Compound & Functional & Remark & Dissociation energy at 0 K [eV] \\
\hline
gas-phase fragmentation of the SiCl$_3$(NCO)⁻ anion to SiCl$_3$⁻ and neutral NCO & ωB97M-V//ωB97X-D3(BJ) & not checked against measurements & 2.74 \\
F⁻ + GeF(OH)$_2$ dissociation channel of isolated GeF$_2$(OH)$_2$⁻ & ωB97M-V//ωB97X-D3(BJ) & not checked against measurements & 2.79 \\